Task: estimate the optB88-vdW//rev-vdW-DF2 result for the reaction Ni(acac)2* → Ni(acac)* + acac* on Al/Ni-terminated NiAl(110) precovered with 1.8 acac per nm² (1.64 nm² cell, acac: acetylacetonate) (remark: the same calculation in rev-vdW-DF2 missed its lab check on clean surfaces' barriers; DFT didn't follow the whole path).
Answer: forward barrier E_a,fwd, referenced to the adsorbed reactant 0.48 eV and transition-state energy referenced to the vapor-phase reactant -1.57 eV

Q: What does r²SCAN ΔSCF on r²SCAN+rVV10 geometries give for a surface Mo atom (bonded to 10 Mo, and to C of the adsorbate; level with the adsorbate-free surface's top heavy atom; one of 2 alike) beside reacted GaEt3 (split into C4H10Ga (on Mo) and C2H5 (on Mo)) on bare Mo(110) (coverage 0.89 per nm²) (remark: its lab check passed, but had no case like this; other products may be lower)?
A: The Mo 3d5/2 binding energy (referenced to the Fermi level, calibrated to one measured line) is 227.73 eV, the XPS chemical shift of Mo 3d5/2 from the substrate component is -0.17 eV, the initial-state Mo 3d5/2 chemical shift referenced to the substrate signal is -0.03 eV and the ΔBE_final(Mo 3d5/2) vs. substrate peak is -0.14 eV.

Task: estimate the r²SCAN+rVV10 result for an O atom (in C5MoO5; bonded to C; O-C 1.15 Å) of the adsorbed product of the step Mo(CO)6 → Mo(CO)5* + CO on hydroxylated (1̄11) surface of monoclinic HfO₂ with 2.3 terminal and 2.3 bridging OH groups per nm² (coverage = 0.76/nm2) (remark: the product may have lower forms).
Answer: height above the topmost non-hydrogen atom of the adsorbate-free surface 4.3 Å

Task: estimate the r2SCAN result for a Ga atom (bonded to 4 O; 3.71 Å from the defect) at interstitial H (charge +1; as a hydroxyl; nearest metals Zn at 2.6 Å, In at 2.7 Å, In at 2.8 Å, Ga at 3.2 Å and Ga at 3.2 Å) in amorphous InGaZnO4 of low density (5.53 g/cm³) (remark: such values missed their lab check; a learned potential made the glass; includes a lasting rearrangement of the glass).
Answer: C_Q (e²qQ/h) of ⁷¹Ga 14.8 MHz and asymmetry parameter of the nuclear quadrupole interaction 0.22

Task: estimate the one-shot HSE06 on r²SCAN+rVV10 orbitals and geometries result for an unsupported (110) thin film of fluorite-structured CeO₂ (Fm-3m) with 8 cation layers (H₂O adsorbed on both faces, 4 per 42 Å² on each) (remark: not checked against measurements; sensitive to the arrangement of H).
Answer: change in ionization potential relative to the bare film (from the bulk VBM, averaged over both surfaces) 1.17 eV

Q: What does HSE06 give for an arsenic–vacancy defect pair (As_Si–Vac_O) in alpha-quartz silica in No. 154 (lowest-energy structure taken separately for each charge) (remark: not checked against measurements)?
A: The (0/-) thermodynamic transition level above the valence band edge is 5.32 eV, the rate of change with pressure of E_T − E_V for the (0/-1) level is 43 meV/GPa and the ∂(E_CBM − ε(0/-1))/∂P is 62 meV/GPa.

Task: estimate the r²SCAN-D4//ωB97X-D3(BJ) result for the gas-phase dissociative electron attachment e⁻ + SiCl3(OMe) → SiCl2(OMe)⁻ + Cl (remark: not checked against measurements).
Answer: thermochemical threshold at 0 K 2.35 eV

Task: estimate the r2SCAN result for a Ga atom (bonded to 4 O; 3.58 Å from the defect) at an O vacancy holding two H (charge +2; as one H on metal and a hydroxyl; the missing O was bonded to 3 In; nearest metals In at 2.1 Å, In at 2.5 Å, Zn at 2.8 Å, In at 2.9 Å and Zn at 3.4 Å) in amorphous phase of In-Ga-Zn-O with 4:2:3 cation stoichiometry (remark: not checked against measurements; a learned potential made the glass; without the cell's charged background, about 0.2 eV higher per unit of positive charge; with the core hole its sign may differ).
Answer: initial-state gallium 1s core-electron binding energy minus its mean value in the film without defects 0.15 eV and initial-state Ga 1s core-level shift (CLS) from the same atom's binding energy in the pristine structure 0.04 eV